compound  symmetry  case  theory  result  observed
Zn2GaTaN4  I-4  temperature: 300  Boltzmann equation in PET-MAD, on a structure that the potential relaxed and DFT didn't  average κL at 300 K (MLIP, BTE) 54.12 W m-1 K-1; κL along the highest-κL direction (BTE, MLIP, 300 K) 56.78 W m-1 K-1; MLIP-BTE phonon thermal conductivity at 300 K, minimised over all directions 52.79 W m-1 K-1; max/min LTC anisotropy at 300 K (MLIP-BTE) 1.08; Tr(κL)/3 of the isotope-pure crystal at 300 K from the phonon Boltzmann equation with an ML interatomic potential 57.92 W m-1 K-1; average phonon linewidth-to-frequency ratio at 300 K from the Boltzmann transport equation with a machine-learned interatomic potential 0.5 %  -
La2Zn3P4  P63/mmc  temperature: 300  Boltzmann equation in PET-MAD, on a structure that the potential relaxed and DFT didn't  average κL at 300 K (MLIP, BTE) 3.95 W m-1 K-1; κL along the highest-κL direction (BTE, MLIP, 300 K) 4.86 W m-1 K-1; MLIP-BTE phonon thermal conductivity at 300 K, minimised over all directions 2.15 W m-1 K-1; max/min LTC anisotropy at 300 K (MLIP-BTE) 2.25; Tr(κL)/3 of the isotope-pure crystal at 300 K from the phonon Boltzmann equation with an ML interatomic potential 4.10 W m-1 K-1; average phonon linewidth-to-frequency ratio at 300 K from the Boltzmann transport equation with a machine-learned interatomic potential 2.2 %  -
K3Ba2As3  I-42m  temperature: 300  Boltzmann equation in PET-MAD, on a structure that the potential relaxed and DFT didn't  average κL at 300 K (MLIP, BTE) 0.76 W m-1 K-1; κL along the highest-κL direction (BTE, MLIP, 300 K) 0.87 W m-1 K-1; MLIP-BTE phonon thermal conductivity at 300 K, minimised over all directions 0.55 W m-1 K-1; max/min LTC anisotropy at 300 K (MLIP-BTE) 1.59; Tr(κL)/3 of the isotope-pure crystal at 300 K from the phonon Boltzmann equation with an ML interatomic potential 0.77 W m-1 K-1; average phonon linewidth-to-frequency ratio at 300 K from the Boltzmann transport equation with a machine-learned interatomic potential 2.9 %  -
Bi2Te3  C2/m  temperature: 300  Boltzmann equation in PET-OMAD (on a structure that the potential relaxed and DFT didn't)  average κL at 300 K (MLIP, BTE) 1.10 W m-1 K-1; κL along the highest-κL direction (BTE, MLIP, 300 K) 1.60 W m-1 K-1; MLIP-BTE phonon thermal conductivity at 300 K, minimised over all directions 0.80 W m-1 K-1; max/min LTC anisotropy at 300 K (MLIP-BTE) 1.98; Tr(κL)/3 of the isotope-pure crystal at 300 K from the phonon Boltzmann equation with an ML interatomic potential 1.10 W m-1 K-1; average phonon linewidth-to-frequency ratio at 300 K from the Boltzmann transport equation with a machine-learned interatomic potential 2.3 %  Bi2Te3 (trigonal, R-3m): thermal conductivity 3 W/(m K) (polycrystal, 298 K)
indium monoxide (InO)  I4/mmm  temperature: 300  Boltzmann equation in PET-MAD, on a structure that the potential relaxed and DFT didn't  average κL at 300 K (MLIP, BTE) 13.37 W m-1 K-1; κL along the highest-κL direction (BTE, MLIP, 300 K) 14.94 W m-1 K-1; MLIP-BTE phonon thermal conductivity at 300 K, minimised over all directions 10.23 W m-1 K-1; max/min LTC anisotropy at 300 K (MLIP-BTE) 1.46; Tr(κL)/3 of the isotope-pure crystal at 300 K from the phonon Boltzmann equation with an ML interatomic potential 13.38 W m-1 K-1; average phonon linewidth-to-frequency ratio at 300 K from the Boltzmann transport equation with a machine-learned interatomic potential 2.5 %  -
Na3CuGe4  Pmmn  temperature: 300  Boltzmann equation in PET-MAD, on a structure that the potential relaxed and DFT didn't  average κL at 300 K (MLIP, BTE) 1.55 W m-1 K-1; κL along the highest-κL direction (BTE, MLIP, 300 K) 2.11 W m-1 K-1; MLIP-BTE phonon thermal conductivity at 300 K, minimised over all directions 0.88 W m-1 K-1; max/min LTC anisotropy at 300 K (MLIP-BTE) 2.39; Tr(κL)/3 of the isotope-pure crystal at 300 K from the phonon Boltzmann equation with an ML interatomic potential 1.56 W m-1 K-1; average phonon linewidth-to-frequency ratio at 300 K from the Boltzmann transport equation with a machine-learned interatomic potential 3.6 %  -
CeThRh2Sb2  P-4m2  temperature: 300  Boltzmann equation in PET-OMat, on a structure that the potential relaxed and DFT didn't  average κL at 300 K (MLIP, BTE) 2.43 W m-1 K-1; κL along the highest-κL direction (BTE, MLIP, 300 K) 2.49 W m-1 K-1; MLIP-BTE phonon thermal conductivity at 300 K, minimised over all directions 2.30 W m-1 K-1; max/min LTC anisotropy at 300 K (MLIP-BTE) 1.08; Tr(κL)/3 of the isotope-pure crystal at 300 K from the phonon Boltzmann equation with an ML interatomic potential 2.43 W m-1 K-1; average phonon linewidth-to-frequency ratio at 300 K from the Boltzmann transport equation with a machine-learned interatomic potential 2.1 %  -
NaCo2AuO4  P-6m2  temperature: 300  Boltzmann equation in PET-OMat, on a structure that the potential relaxed and DFT didn't  average κL at 300 K (MLIP, BTE) 24.93 W m-1 K-1; κL along the highest-κL direction (BTE, MLIP, 300 K) 34.90 W m-1 K-1; MLIP-BTE phonon thermal conductivity at 300 K, minimised over all directions 4.98 W m-1 K-1; max/min LTC anisotropy at 300 K (MLIP-BTE) 7.00; Tr(κL)/3 of the isotope-pure crystal at 300 K from the phonon Boltzmann equation with an ML interatomic potential 24.95 W m-1 K-1; average phonon linewidth-to-frequency ratio at 300 K from the Boltzmann transport equation with a machine-learned interatomic potential 0.8 %  -
TaSeCl  P63mc  temperature: 300  Boltzmann equation in PET-OMAD, on a structure that the potential relaxed and DFT didn't  average κL at 300 K (MLIP, BTE) 35.13 W m-1 K-1; Tr(κL)/3 of the isotope-pure crystal at 300 K from the phonon Boltzmann equation with an ML interatomic potential 36.90 W m-1 K-1; average phonon linewidth-to-frequency ratio at 300 K from the Boltzmann transport equation with a machine-learned interatomic potential 0.4 %; wave-like tunneling fraction of κL at 300 K from the Boltzmann transport equation with a machine learning potential 0.0 %; proportion of heat-carrying phonon scattering due to 4-phonon interactions at 300 K (Peierls-Boltzmann equation, machine-learning force field) 4 %; Λ50 at 300 K (phonon BTE, MLIP) 134.9 nm  -
zinc tin nitride (ZnSnN2)  I-42d  temperature: 300  Boltzmann equation in PET-MAD, on a structure that the potential relaxed and DFT didn't  average κL at 300 K (MLIP, BTE) 47.21 W m-1 K-1; κL along the highest-κL direction (BTE, MLIP, 300 K) 48.71 W m-1 K-1; MLIP-BTE phonon thermal conductivity at 300 K, minimised over all directions 46.45 W m-1 K-1; max/min LTC anisotropy at 300 K (MLIP-BTE) 1.05; Tr(κL)/3 of the isotope-pure crystal at 300 K from the phonon Boltzmann equation with an ML interatomic potential 54.66 W m-1 K-1; average phonon linewidth-to-frequency ratio at 300 K from the Boltzmann transport equation with a machine-learned interatomic potential 0.4 %  -
Rb4UO5  I4  temperature: 300  Boltzmann equation in PET-OMat, on a structure that the potential relaxed and DFT didn't  average κL at 300 K (MLIP, BTE) 1.65 W m-1 K-1; κL along the highest-κL direction (BTE, MLIP, 300 K) 1.77 W m-1 K-1; MLIP-BTE phonon thermal conductivity at 300 K, minimised over all directions 1.41 W m-1 K-1; max/min LTC anisotropy at 300 K (MLIP-BTE) 1.25; Tr(κL)/3 of the isotope-pure crystal at 300 K from the phonon Boltzmann equation with an ML interatomic potential 1.65 W m-1 K-1; average phonon linewidth-to-frequency ratio at 300 K from the Boltzmann transport equation with a machine-learned interatomic potential 5.4 %  -
NaLaO2  I41/amd  temperature: 300  Boltzmann equation in PET-MAD, on a structure that the potential relaxed and DFT didn't  average κL at 300 K (MLIP, BTE) 4.71 W m-1 K-1; κL along the highest-κL direction (BTE, MLIP, 300 K) 5.09 W m-1 K-1; MLIP-BTE phonon thermal conductivity at 300 K, minimised over all directions 3.96 W m-1 K-1; max/min LTC anisotropy at 300 K (MLIP-BTE) 1.28; Tr(κL)/3 of the isotope-pure crystal at 300 K from the phonon Boltzmann equation with an ML interatomic potential 4.72 W m-1 K-1; average phonon linewidth-to-frequency ratio at 300 K from the Boltzmann transport equation with a machine-learned interatomic potential 3.8 %  -